Calculated properties

DFT (PBE) gives the thallium selenide TlSe (P6₃/mmc) ((0001) in-plane biaxial strain of -0.5%) a calculated E_gap of 0.00 eV. Experiment gives unstrained TlSe (tetragonal, I4/mcm) a band gap of 0.73 eV (single crystal, indirect, optical absorption).

revPBE gives GaAlWO6 (P-421m) an average electron effective mass of 0.75 m0.